First-principles data

Within DFT-HSE06, the Os_Al defect in AlN (charge +2, spin 1/2, about Cs symmetry, nucleus: N with 1 Os at 1.88 Å and 3 Al at 1.95 to 1.98 Å, 1.88 Å from the atom with the most spin, mean of 2 alike) is found to have a principal component of A(¹⁴N) with the smallest absolute value of -4.49 MHz, an intermediate-magnitude principal value of the ¹⁴N hyperfine tensor of -5.39 MHz, a largest-magnitude principal value of the ¹⁴N hyperfine tensor of 10.7 MHz and a part of the ¹⁴N hyperfine constant a_iso due to core-electron spin polarization of -4.11 MHz.